First-principles data

orthorhombic Rb₂CdPb in No. 63
functional: HSE12s
calculated bandgap energy: 0.31 eV

Ca3Ag2Al9 in C2/m, neutral Ca vacancy (12-fold site), 28-atom cell
functional: hybrid DFT (HSE06)
density of states N(E) averaged over approximately E_F ± 0.4 eV: 0.239 states/eV per atom